| compound | system | theory | remark | electric quadrupole coupling constant C_Q of the ²H nucleus [MHz] | quadrupolar asymmetry parameter ηQ |
|---|---|---|---|---|---|
| melt-quenched amorphous InGaZnO₄ (quench rate 270 K/ps) | H atom (neighbours Zn at 1.64 Å (which has 3 O), Zn at 1.79 Å (4 O); nearest O at 2.58 and 2.74 Å) at interstitial H (charge -1; as H on metal; nearest metals Zn at 1.6 Å, Zn at 1.8 Å, In at 2.7 Å, Zn at 3.2 Å and Zn at 3.6 Å) | DFT-r2SCAN | such values missed their lab check, which had only other elements; a learned potential made the glass; the structure isn't a minimum in HSE06; usually not the lowest form at this charge | 0.062 | 0.42 |